DFT results

At the LDA level, a neutral In vacancy in ScInGaN3 (Cc) (36-atom cell) shows a net spin magnetization integrated over the cell of 3.001 μB and a largest local spin magnetic moment μ$_{spin}$ of 0.464 μB.